First-principles data

compound & symmetry & system & theory & result \\
\hline
C15 SrPt$_2$ & - & - & G0W0@r2SCAN & lifetime of electrons at 2 eV by G0W0 6.5 fs; inelastic mean free path of electrons at 2 eV by G0W0 3.5 nm; inelastic mean free path of electrons at 5 eV by G0W0 1.3 nm; lifetime of holes at 2 eV by G0W0 7.0 fs; inelastic mean free path of holes at 2 eV by G0W0 1.9 nm \\
Ti4ZnIn3 & P4/mmm & - & G0W0@r2SCAN & lifetime of electrons at 2 eV by G0W0 3.6 fs; inelastic mean free path of electrons at 2 eV by G0W0 0.7 nm; inelastic mean free path of electrons at 5 eV by G0W0 0.5 nm; lifetime of holes at 2 eV by G0W0 4.8 fs; inelastic mean free path of holes at 2 eV by G0W0 2.1 nm \\
HfAg$_3$ & #129 & - & G0W0@r2SCAN & lifetime of electrons at 2 eV by G0W0 8.3 fs; inelastic mean free path of electrons at 2 eV by G0W0 4.9 nm; inelastic mean free path of electrons at 5 eV by G0W0 0.9 nm; lifetime of holes at 2 eV by G0W0 5.2 fs; inelastic mean free path of holes at 2 eV by G0W0 3.0 nm \\
Th$_4$B$_2$C$_4$O & #12 & - & G0W0@r2SCAN & lifetime of electrons at 2 eV by G0W0 6.5 fs; inelastic mean free path of electrons at 2 eV by G0W0 1.3 nm; inelastic mean free path of electrons at 5 eV by G0W0 0.3 nm; lifetime of holes at 2 eV by G0W0 5.7 fs; inelastic mean free path of holes at 2 eV by G0W0 1.3 nm \\
TiNbB$_2$ & #38 & start: r²SCAN & G0W0@r2SCAN & lifetime of electrons at 2 eV by G0W0 8.3 fs; inelastic mean free path of electrons at 2 eV by G0W0 4.2 nm; lifetime of holes at 2 eV by G0W0 7.3 fs; inelastic mean free path of holes at 2 eV by G0W0 2.0 nm; inelastic mean free path of electrons at 5 eV by G0W0 0.7 nm \\
V2AlC MAX phase & P63/mmc & - & G0W0@r2SCAN & lifetime of electrons at 2 eV by G0W0 3.6 fs; inelastic mean free path of electrons at 2 eV by G0W0 0.84 nm; inelastic mean free path of electrons at 5 eV by G0W0 0.5 nm; lifetime of holes at 2 eV by G0W0 5.9 fs; inelastic mean free path of holes at 2 eV by G0W0 1.5 nm \\
Y$_4$SbSe$_3$ & #166 & start: r²SCAN & G0W0@r2SCAN & lifetime of electrons at 2 eV by G0W0 4.6 fs; inelastic mean free path of electrons at 2 eV by G0W0 2.09 nm; lifetime of holes at 2 eV by G0W0 11.1 fs; inelastic mean free path of holes at 2 eV by G0W0 4.5 nm; inelastic mean free path of electrons at 5 eV by G0W0 0.7 nm \\
Co$_8$Ge & #139 & - & G0W0@r2SCAN & lifetime of electrons at 2 eV by G0W0 2.42 fs; inelastic mean free path of electrons at 2 eV by G0W0 1.4 nm; inelastic mean free path of electrons at 5 eV by G0W0 1.2 nm; lifetime of holes at 2 eV by G0W0 4.5 fs; inelastic mean free path of holes at 2 eV by G0W0 0.6 nm \\